## BaCu2In (R-3m)
DFT-PBEsol results
B_0: 50 GPa

## ScAuZnAl (F-43m)
DFT-HSE06 results
formation energy per atom: -0.57 eV/atom

## LiMg2AlSe4 (I-4)
DFT-r2SCAN results
remark: doubtful
hole effective mass m_h* harmonically averaged over directions: 0.674 m₀

## θ-MnN
WC results
computed band-gap energy: 0.00 eV

## HfTaAg (P4/nmm)
DFT-PBEsol results
average volume per atom: 18.4 A^3/atom

## CoPdNi4 (P3m1)
DFT-PBEsol results
average volume per atom: 11.2 A^3/atom

## hexagonal InFeO3 (P6_3/mmc), at 6 GPa
DFT-r2SCAN results
remark: not the ground state
maximum atom-resolved spin moment: 3.983 Bohr magnetons

## AuInPd (R-3m)
MACE-MPA-0 (machine-learned potential) results
remark: without LO-TO splitting
maximum zone-center phonon frequency (no LO-TO splitting): 156 cm-1

## LaAgZnSb2 (P3m1)
PET-MAD-S 1.6 (machine-learned potential) results
remark: doubtful: the cell is unstable against strain in DFT
C11: 98.43 GPa
C12: 40.87 GPa
C13: 37.30 GPa
C33: 84.12 GPa
C44: -0.50 GPa

## Cu2AlGaI8 (C2)
DFT-r2SCAN results
remark: doubtful
hole effective mass m_h* harmonically averaged over directions: 1.228 m₀

## Zr4In3 (P6/mmm)
DFT-r2SCAN results
B_0: 105 GPa

## TaTiN2 (P-62m)
DFT-r2SCAN results
electrical resistivity at 300 K: 34.6 μΩ-cm

## TeS (P6_3mc)
RPA@r²SCAN results
remark: doubtful: it includes the strain energy of another functional's geometry
formation energy per atom: 0.51 eV/atom

## Mg3NF3 (Pm-3m)
optPBE-vdW results
computed lowest direct bandgap: 3.710 eV

## Zr3InN (Pm-3m)
DFT-HSE06 results
remark: without LO-TO splitting
maximum zone-center phonon frequency (no LO-TO splitting): 486 cm-1

## In2BSb3 (I-4m2)
DFT-PBEsol results
electronic density of states near the Fermi level (within about 0.2 eV): 0.145 states/eV per atom
Hill shear modulus: 22.02 GPa
modulus of elasticity (Hill average): 58.21 GPa
C11: 77.20 GPa
C12: 40.18 GPa
C13: 42.21 GPa

## Cr5Ru3 (P4/mmm)
DFT-HSE06 results
formation energy per atom: 0.77 eV/atom

## TaRuBi (F-43m)
PET-MAD-S 1.6+D3(BJ) (machine-learned potential) results
formation energy per atom: -0.11 eV/atom

## Hg4ZnS5 (I-4m2), uniaxial [100] strain of +0.5%
Stillinger-Weber (force field) results
remark: without LO-TO splitting
maximum zone-center phonon frequency (no LO-TO splitting): 429 cm-1

## BaGa2O4 (P2_1)
SevenNet-0+D3(BJ) (machine-learned potential) results
remark: without LO-TO splitting
maximum zone-center phonon frequency (no LO-TO splitting): 743 cm-1

## Bi4As2SeS3 (Cm)
DFT-PBEsol results
B_0: 40 GPa

## InAlO3 (R3c)
PET-OMAD-S (machine-learned potential) results
Hill shear modulus: 95.01 GPa
modulus of elasticity (Hill average): 241.1 GPa
C11: 362.5 GPa
C12: 152.9 GPa
C13: 94.20 GPa
C33: 223.4 GPa

## CaAl2Se4 (Cccm)
DFT-r2SCAN results
formation energy per atom: -1.40 eV/atom

## Ba2LaFeO6 (Fm-3m)
LC-ωPBE results
remark: not the ground state
average volume per atom: 14.5 A^3/atom